| formula | space group | system | functional | remark | DOS near EF (about ±0.2 eV) [states/eV per atom] |
|---|---|---|---|---|---|
| Hf6Al2CN | C2/m | (110) surface, 9.5 Å film | GGA-PBEsol | - | 0.860 |
| iron selenide FeSe | P4/nmm, no. 129 | nanosheet, 3-layer stack | rev-vdW-DF2 | doubtful | 0.743 |
| Ta | Im-3m | (001) surface, 6.6 Å film | GGA-PBEsol | - | 1.277 |
| NbP | P-6m2 | (11-20) surface, 11.5 Å film | GGA-PBE | - | 0.506 |